{"compound": "α-cristobalite SiO2(101) with 4.9 single silanols per nm²", "system": "band of the Si-O stretch of OH bonded to Hf and Si (one mode per cell) at the reacting site before the step O-HfI3* + H2O → O-HfI2(OH)* + HI (earlier: HfI4 binds at O-H and loses I as HI), 1.6 nm² cell", "method": "PBEsol", "remark": "not checked against measurements; less sure, as it couples to atoms that were held", "infrared intensity (per cell, field normal to the surface) [km/mol]": 38}